r²SCAN+rVV10 run on alpha-cristobalite SiO₂ (101) surface carrying 4.9 × 10¹⁴ single silanols/cm², band of the Hf-N stretch of N bonded to two C and Hf (mixed with the rock of CH3 bonded to C; one mode per cell) at the reacting site before the step O-Hf(NEtMe)(OH)2* + H2O → O-Hf(OH)3* + HNEtMe (earlier: Hf(NEtMe)4 binds at O-H and loses NEtMe as HNEtMe, then H2O replaces the grafted group's NEtMe with OH, releasing HNEtMe (twice)), 1.6 nm² per periodic cell (remark: such values missed their lab check in r2SCAN+rVV10; less sure, as it couples to atoms that were held) finished: harmonic wavenumber = 572 cm-1, harmonic wavenumber with D in place of H = 503 cm-1